{"compound": "half-Heusler ScPtSb", "method": "PBEsol", "atomic volume [Å³/atom]": 21}
{"compound": "Al5As2Sb3", "space_group": "R-3m", "method": "r2SCAN", "atomic volume [Å³/atom]": 21}
{"compound": "Y6ZnAg", "space_group": "I4/mmm, tetragonal", "method": "PBEsol", "atomic volume [Å³/atom]": 27}
{"compound": "La5Cu", "space_group": "P4/mmm, tetragonal", "method": "r2SCAN", "atomic volume [Å³/atom]": 33}